Compound  Space group  System  Functional  Remark  Result
dissociative electron attachment to gas-phase ZnI yielding I⁻ and Zn  -  -  r2SCAN-D4//ωB97X-D3(BJ)  not checked against measurements  thermochemical onset at 0 K -1.71 eV
a free-standing (101) film of 6 cation layers cut from tetragonal (P42/nmc) Hf0.5Zr0.5O2  -  indexed on a 3.6 × 3.6 × 5.2 Å cell, Hf and Zr in alternate planes, bare, doped with 2 N for O and 1 O vacancy per 45 Å² cell, dopants in the second cation layer  r2SCAN+rVV10  not checked against measurements; the doped film is only metastable  energy to dissolve nitrogen, consuming NH3 and producing H2O 2.413 eV per N; ΔE_vac(doped) − ΔE_vac(undoped) with ΔE_vac taken as dopant-side face minus far face -1.02 eV
C  Fd-3m, cubic  substitutional Cu impurity, defect conc. 1E20/cm3, q = -1, 2 unpaired e⁻, excl. free-carrier scattering  PBEsol (partly with r2SCAN force constants) + T-matrix and Boltzmann transport  the same calculation in r2SCAN missed its lab check on dopants that give free carriers; leaves out scattering by the defect's spin or reorientation; rough, as its spin state depends on the k-points  κL at 200 K 619 W/(m K); κL at 400 K 382 W/(m K); κL at 600 K 354 W/(m K)
interstitial O in amorphous InGaZnO4 of low density (5.53 g/cm³)  -  at a site where it rests at charge 0 as a peroxide ion, with O bonded to Zn at 1.89 Å, In at 2.10 Å, and O bonded to Ga at 1.88 Å, Zn at 2.13 Å, Fermi level at the conduction band minimum, against ½O2  HISS  a learned potential made the glass; not checked against measurements, and a related check on crystals missed; a single hole may be bound too weakly; one site in one model; includes a lasting rearrangement of the glass  E_f (q = -1) 0.05 eV